| Crystal | Case | Theory | Remark | F 1s BE (vs. E_vac of the adsorbate-free surface, one-point calibration to experiment) [eV] |
|---|---|---|---|---|
| amorphous HfO2 with 6.7 F per nm² | surface F atom (bonded to Hf, and to Al of the adsorbate; 2.2 Å below the adsorbate-free surface's top heavy atom) beside intact adsorbed AlCl3, coverage 0.84 per nm² | HSE06 ΔSCF on r²SCAN+rVV10 geometries | its lab check passed, but had no case like this; one small patch, and a learned potential made the glass; the surface is metastable, as it has a lower form | 692.40 |